Calculated properties

RPBE gives the FeNiB2(100) surface (Pmn2_1) (film 9.2 angstroms in thickness) (remark: doubtful) a density of states within about 0.2 eV of the Fermi level of 0.488 states/eV per atom.
PBE gives a (10-10) film of MgIn5 (about 10 Å thick ({11-20} on the underlying hexagonal axes), with Cd for the outermost In) (remark: doubtful) a density of states within about 0.2 eV of the Fermi level of 0.484 states/eV per atom.